Crystal  Symmetry  System  Functional  Remark  Result
amorphous In-Ga-O with In:Ga = 1:5  -  O atom (bonded to 1 In and 2 Ga at 1.84 to 2.21 Å), defect-free, quenched sample 6  HSE06 on r2SCAN geometries  such values missed their lab check; a learned potential made the glass  C_Q(¹⁷O) 6.48 MHz
amorphous Ga-Zn oxide (Ga:Zn = 1:2)  -  nearest metal to an H on metal at interstitial H (charge -1)  r2SCAN ΔSCF  not checked against measurements; a learned potential made the glass; without the cell's charged background, about 0.2 eV higher per unit of positive charge; some sites include a lasting rearrangement of the glass; most sites probably have a lower form  site-averaged Ga 2p CLS (7 Ga sites, site BE minus mean Ga BE in the defect-free film) -0.13 eV; minimum Ga 2p core-level binding-energy shift over 7 Ga sites (relative to the Ga mean in the defect-free film) -0.50 eV; ΔBE(Ga 2p) relative to the Ga mean in the defect-free film (max of 7 Ga sites) 0.13 eV; site-averaged Zn 2p CLS (22 Zn sites, site BE minus mean Zn BE in the defect-free film) 0.00 eV; minimum Zn 2p core-level binding-energy shift over 22 Zn sites (relative to the Zn mean in the defect-free film) -0.42 eV; ΔBE(Zn 2p) relative to the Zn mean in the defect-free film (max of 22 Zn sites) 0.50 eV
Si0.5Ge0.5(100)-(2×1) with one H per dimer atom, at an adsorbed HF amount of 3.3 nm⁻²  -  1.23 nm² cell  r2SCAN+rVV10  a rebuilt layer, which a real surface needn't reach; one random arrangement of the alloy; this method missed its lab check on level shifts  valence band edge of the top half of the slab, referenced to the vacuum level -5.55 eV; lowest unoccupied eigenvalue of the upper half of the slab, aligned to the vacuum level -3.96 eV
Ga3AlP4  P-43m  Nb_Ga center, an ordered alloy  DD-RSH-CAM  -  zero-phonon line energy E_ZPL for capture of an electron by the defect with charge +1 1.64 eV; reorganization energy for electron capture by the q = +1 defect 0.14 eV; ⟨ħω⟩ (e⁻ capture, initial q = +1) 41 meV; lower bound on the electron–phonon coupling strength (Huang–Rhys S) for electron capture at defect charge +1 3.3; classical activation energy for non-radiative electron capture by a centre of charge +1 4.18 eV; peak emission energy Eem for electron capture at charge +1 (if radiative) 1.50 eV
SiC  F-43m  scandium on the silicon sublattice at the C-core 90° Shockley partial dislocation, Burgers vector 1/6⟨112⟩, line along ⟨110⟩, glide plane (111), core structure: glide set, with the double-period reconstruction, one defect per 12.3 Å of line  HSE06 on r2SCAN geometries  the same calculation in r2SCAN missed its lab check in Si  dislocation binding energy for a Fermi level 0.55 eV above the valence band maximum, positive if attractive 2.12 eV; dislocation binding energy for a Fermi level 2.23 eV above the valence band maximum, positive if attractive 1.46 eV
thermal atomic layer deposition of NiSi2 from nickelocene and then SiH3CH3 on the silicon-terminated NiSi2(111) surface  -  doses: 10 Pa for 2 s then 100 Pa for 10 s, with 5 s purges  a mean-field microkinetic model on optB88-vdW//rev-vdW-DF2 (worse than guessing on published processes)  this model missed its lab check; growth from the precursor alone may be false; the model has no sink for the precursor's carbon, so any that stays limits growth; saturation is unsure, as dense layers rebuild the surface; self-limited growth, off the film's composition, with solid C favoured; not yet steady  net per-cycle Ni growth at 400 °C 2.7 atoms/nm²; net per-cycle Si growth at 400 °C 3.0 atoms/nm²
SiI2CH2CHCH2* → CH2CHCH2* + SiI2* on Co/Si-terminated CoSi2(110)  -  -  RPBE//rev-vdW-DF2  not checked against measurements; an adsorbate has partly split  ΔE_rxn (species adsorbed separately) 0.37 eV
hydroxylated α-cristobalite SiO2(101) (single silanols, 4.9 OH/nm²)  -  band of the bend of OH bonded to Hf and Si (mixed with the Si-O stretch of OH bonded to Si; one mode per cell) at the reacting site after the step O-Hf(OMe)3* → O-HfH(OMe)2* + H2C=O (earlier: Hf(OMe)4 monomer binds at O-H and loses OMe as MeOH), 1.6 nm² cell  PBEsol  not checked against measurements; another conformer than in r2SCAN+rVV10; the product may have lower forms  IR intensity per cell with the field normal to the surface 68 km/mol
reaction Ru(acac)3* → Ru(CH3C(O)CHC(CH2)O)(acac)2* + H* on Ru(10-15) precovered with 10.6 B per nm²  -  1.69 nm² cell, acac: acetylacetonate  harmonic transition-state theory on optB88-vdW//rev-vdW-DF2  the same calculation in rev-vdW-DF2 missed its lab check on clean surfaces' barriers; the surface itself rearranges; the program warned about an electronic state; the search may have missed a lower arrangement of the layer; may be too fast, as any rise to the separated fragments isn't counted  log10(kf/s⁻¹) at 200 °C 9.0; log10(kf/s⁻¹) at 300 °C 9.7; log10(kf/s⁻¹) at 400 °C 10.2
bare W(100) slab  -  one impact of a neutral 15 eV He atom, incident along the normal, on a line that passes 1.21 Å from W at the top and 1.58 Å from W at the top, slab at 0 K  PBEsol on r2SCAN geometries  not checked against measurements; one trajectory, not a mean; too near zero to tell its sign  ΔE from the pre-impact slab and free projectile to the relaxed slab and everything that left it, at rest -0.11 eV
AlN  -  C_Al center, net spin 1 μB at charge 0 and 0 μB at charge -1  r2SCAN + one-dimensional multiphonon theory with HSE06 coupling  such values missed their lab check badly, and real capture can be far faster  electron capture cross section by direct multiphonon emission at 300 K for the defect in charge state 0 4.4e-15 cm²
ferroelectric LiNbO3  R3c  Ba_Nb center, with the pure elements as reservoirs  HSE06  a hybrid suits this metal reservoir poorly; not checked against measurements  formation energy for EF in the middle of the band gap 6.74 eV; equilibrium charge state for a mid-gap Fermi level -3 e; E_form at the VBM (q = +3) 2.56 eV; E_form at the VBM (q = +1) 5.92 eV; E_form at the VBM (q = -1) 9.78 eV; E_form at the VBM (q = -3) 14.44 eV